Calculated properties

According to DFT-r2SCAN, a germanium–chlorine defect pair (Ge_Si–Cl_i) in silicon (net spin 0 μB at charge +1 and 1 μB at charge 0) (remark: the pair isn't bound at some charges; depends on the cell's size; such energies were too low in their lab check) has a vertical photoionisation energy for electron release from charge state 0 of 0.06 eV, an E_em^vert (h⁺ capture, initial q = 0) of 0.72 eV and a Franck-Condon photoionization energy for hole release from charge +1 of 0.76 eV.